DFT results

crystal  symmetry  system  functional  theoretical band gap [eV]
Ge2H12B2N2  #14  at 2 GPa  HSE06  4.6
MgPtGa  #107  -  HSE06  0.0
CuPtAgAl  #216  -  LDA (VWN)  0.0
GaBr2I  C2/m  -  optB88-vdW  2.6
La2AlInO6  #148  on the lattice of La2ScAlO6  PBEsol  4.5
Li7Mg5Ni4Ag2  #8  +1% biaxial strain in the (001) plane, other dimensions held  HSEsol  0.0
ZnCuMo2O8  #2  at 4 GPa  HSE06  2.8
C10H10Br6IN2P  #12  at 3 GPa  GW (G0W0@r²SCAN)  2.2
Ta2Nb2CN3  Cm  -3% uniaxial strain along [100]  LAK  0.0
In2Al4As5P  #156  -  evGW0@r²SCAN  1.7
C40 MoSi2  -  +1.6% biaxial strain in the (10-10) plane  HSE06  0.6
GaAl2P2As  P3m1  -  B3PW91  2.4
CaMnAs  #129  at 4.5 GPa  HSE06  0.0
La2AlSi2  #71  on the lattice of Sc2AlSi2  LDA (VWN)  0.0
As4Se2S3  C2/c  -  PBEsol+D3  0.6
CaAl2Te4  #97  +3% biaxial strain in the (110) plane, other dimensions held  HSE06  2.1
Ga3AlN2As2  #6  -  HSE06  0.0
Fe2AgMg3  P4/mmm  -  optPBE-vdW  0.0
Rh3Pb2S2  #166  -0.8% biaxial strain in the (0001) plane  PBEsol  0.0
Ca2CdTe3  Immm  -  r2SCAN  1.3
C4H9N7  P21/m  at 6 GPa  HSE06+D3(BJ)  5.9
Y2BiTe  #166  -  PBEsol  0.0
VFe5S8  #6  -1.6% biaxial strain in the (001) plane  vdW-DF2  0.0
NaZn2AlSe4  #39  -  r2SCAN  1.7